Ag₃Cu₂PuO₆ in C2/m; r2SCAN; electron effective mass me* at 3° from a 22 m_e; me* along b 26 m_e
ScRh₃B₂ in P6/mmm; r2SCAN; wavelength of the reflectance dip 470 nm; reflectivity at the dip wavelength 41 %